DFT results

Task: estimate the r²SCAN+D3(BJ) result for ZrSe2 (space group R-3m).
Answer: volume 26 Å³/atom

Task: estimate the GGA-PBEsol result for beta-cristobalite aluminum orthophosphate (space group #216) (remark: without LO-TO splitting).
Answer: highest zone-center phonon 1166 cm-1